Computed values

| crystal | space group | case | functional | V/N [A^3/atom] |
|---|---|---|---|---|
| K2PbSnBr6 | P4/m, tetragonal | at 4 GPa | SevenNet-l3i5 (machine-learned potential) | 33.3 |
| Mg2CdZn2O5 | R3m, rhombohedral | -1% uniaxial strain along [11-20] | DFT-PBE | 13.1 |